Computed values

Q: What does hybrid DFT (HSE06) give for Rb3KC4O4 (Amm2)?
A: The mean Rb–neighbor distance (9 nearest neighbors) is 3.010 Å.

Q: What does hybrid DFT (HSE06) give for germylrubidium (P2_1/m)?
A: The mean Rb–neighbor distance (9 nearest neighbors) is 3.056 Å.

Task: estimate the DFT (PBEsol) result for K3RbNa2Ir2Br12 (Cm).
Answer: mean Rb–neighbor distance (9 nearest neighbors) 3.591 Å and mean K–neighbor distance (9 nearest neighbors) 3.537 Å

Q: What does hybrid DFT (HSE06) give for Rb3KNa2Li2Te4 (Fmm2)?
A: The mean Rb–neighbor distance (9 nearest neighbors) is 3.748 Å.